Computed values

Within DFT-r2SCAN, Sb substituting for Se (SbSe) in MnSe [C2/m] (+2% biaxial strain in the (11-20) plane, 1/18 doping) (remark: doubtful) is found to have a total spin magnetic moment of the cell of 0.030 Bohr magnetons and a maximum local spin moment of 4.305 Bohr magnetons. Within SevenNet-0 (machine-learned potential), a (001)-oriented WMo2Si6 surface [C222] (d_slab = 19.8 Å) is found to have a surface energy σ of 0.94 J/m². ordered AlSb0.5P0.5 [Cm] was studied in DFT-PBE, where its heat of formation equals -0.35 eV per atom. Within SevenNet-l3i5 (machine-learned potential), InN [F-43m] is found to have a bulk elastic modulus of 126 GPa. Experimentally, InN (wurtzite, P63mc) has a bulk modulus of 140 GPa (X-ray).